| crystal | space group | system | method | calculated smallest direct gap [eV] |
|---|---|---|---|---|
| In2GaAl2P5 | R3m | (11-20) surface, 8.0 Å film | HSE06+D3(BJ) | 2.396 |